Calculated properties

According to r²SCAN, EuCa₂P₂ (space group P3̄m1) has a magnetization M of 1.40 μB per atom.
According to r²SCAN, Sc3Co2ZnC3 (space group Cccm) has a maximum on-site magnetic moment of 1.31 Bohr magnetons, a μ0M of 0.00 T, a spin polarization ratio at the Fermi energy (absolute value) of 0.0 % and an E(lowest non-FM order) − E(FM) of -85 meV per magnetic atom.
According to PBEsol, SrNi6 (space group P-31m) has an average volume per atom of 15.5 Å^3/atom.
At the r2SCAN+U fit to orders, Monte Carlo level, NiBaF₄ (space group Cmc2₁) shows a Néel temperature from energy mapping of 44 K. Experimentally, NiBaF4 (Cmc21) has a Néel temperature of 70 K.
According to PBE, MnRbF₄ (space group I4/mcm) has a maximum on-site magnetic moment of 3.07 Bohr magnetons, a μ0M of 0.00 T and an E(lowest non-FM order) − E(FM) of -10 meV per magnetic atom. Measurements on MnRbF4 (P21/c) find an ordered moment of 2.47 μB (for Mn, low temperature, neutron diffraction).
According to r²SCAN, AlPO₄ (space group P4̄2₁c) has a ρ_calc of 1.66 g/cc, an E_hull (compound itself excluded from the hull) of 34 meV atom⁻¹ and a cohesive energy of 5.88 eV per atom. When AlPO4 (berlinite, P3121) is measured, the density is 2.616 g/cm³ (X-ray cell).
According to r²SCAN, PdAgNa₅F₈ (space group Immm) has an average volume per atom of 13.3 Å^3/atom.
At the r²SCAN level, CrCeF₆ (space group I4/m) shows a ρ_calc of 3.53 g/cc, an E_hull (compound itself excluded from the hull) of 64 meV atom⁻¹ and a cohesive energy of 5.29 eV per atom.